Calculated properties

According to HSE06, the (11-20) surface plane of B2NP [R3m, No. 160] (5.8 Å film) (remark: doubtful: it includes the strain energy of another functional's geometry) has a surface energy of -0.46 J/m².
At the optB86b-vdW level, the (1 0 0) surface plane of Cu2In2Sb [C2/m, No. 12] (4.3 Å film) (remark: doubtful: it includes the strain energy of another functional's geometry) shows a surface energy of 0.68 J/m².
According to PBEsol, the (0 1 0) surface plane of LiSe4TiV [Cm, No. 8] (6.9 Å film) has a surface energy of 0.57 J/m².
At the r2SCAN+rVV10 level, the (0 1 0) surface plane of CaNi2P4 [Fddd, No. 70] (11.5 Å film) shows a surface energy of 1.28 J/m².
According to r2SCAN+rVV10, the (10-10) surface plane of AuCuNi2Sn4 [P-3m1, No. 164] (7.0 Å film) (remark: doubtful: it includes the strain energy of another functional's geometry) has a surface energy of 1.23 J/m².
According to r2SCAN+D3(BJ)-ATM, the (010) surface of Sr2YTaO6 [P21/c] (11.7 Å film) has a surface energy of 1.43 J/m².
At the PBEsol level, the (11-20) surface plane of BaSeSrTe [R3m, No. 160] (9.3 Å film) shows a surface energy of 0.61 J/m².
At the r2SCAN level, the (0 1 0) surface plane of Cd2CuGaS4 [Cm, No. 8] (5.8 Å film) shows a surface energy of 0.41 J/m².
According to TM, the (1 0 0) surface plane of PtTa4 [I4/m, No. 87] (7.1 Å film) (remark: doubtful: it includes the strain energy of another functional's geometry) has a surface energy of 2.94 J/m².
According to EAM (force field), the (1 1 0) surface plane of gold [C2/m, No. 12] (9.9 Å film) has a surface energy of 0.92 J/m². Experimentally, Au (Fm-3m) has a mean surface energy of 1.41 J/m² (at melting point, in vacuum, zero creep).
At the r2SCAN level, the (1 1 0) surface plane of NbRu2Zr [Fm-3m, No. 225] (6.7 Å film) shows a surface energy of 2.08 J/m².
At the PET-OMat-S (machine-learned potential) level, the (0 1 0) surface plane of Fe5Si [Cmmm, No. 65] (5.9 Å film) shows a surface energy of 2.76 J/m².
According to SOGGA, the (10-10) surface plane of Au3Cu2Zr3 [P-62m, No. 189] (5.9 Å film) (remark: doubtful: it includes the strain energy of another functional's geometry) has a surface energy of 2.28 J/m².
According to LDA (VWN), the (001) surface of AgCuAu2Sn2 [Immm] (20.3 Å film) (remark: doubtful: it includes the strain energy of another functional's geometry) has a surface energy of 0.96 J/m².
According to r2SCAN, the (1 1 0) surface plane of AlGaNP [Pmc21, No. 26] (6.1 Å film) has a surface energy of 0.73 J/m².
At the PBEsol level, the (1 1 0) surface plane of PtTe4Y5 [I4/mmm, No. 139] (11.9 Å film) shows a surface energy of 0.55 J/m².
According to r2SCAN, the (10-11) surface of Pt2NiIn4 [R-3m] (3.6 Å film) has a surface energy of 0.83 J/m².
At the r2SCAN level, the (11-20) surface plane of FeIr2 [P-3m1, No. 164] (4.0 Å film) shows a surface energy of 2.84 J/m².
At the SevenNet-l3i5 (machine-learned potential) level, the (0 0 1) surface plane of GeIrTi [Pnma, No. 62] (7.3 Å film) shows a surface energy of 1.46 J/m².
At the PBEsol level, the (11-20) surface plane of HLuTe [P-6m2, No. 187] (3.9 Å film) shows a surface energy of 0.69 J/m².
At the PET-OMat-S (machine-learned potential) level, the (111) surface of Rh3Ga [Pm-3m] (6.6 Å film) shows a surface energy of 1.51 J/m².
According to HSE06, the (11-20) surface plane of rubidium hexafluoridobromate(V) [R-3m, No. 166] (3.9 Å film) has a surface energy of 0.08 J/m².
At the HSE06 level, the (0 1 0) surface plane of Ba4Br5Sb [C2/m, No. 12] (4.9 Å film) shows a surface energy of 0.24 J/m².
At the r2SCAN+rVV10 level, the (0 1 0) surface plane of Co2LaZn5 [Immm, No. 71] (3.6 Å film) shows a surface energy of 1.50 J/m².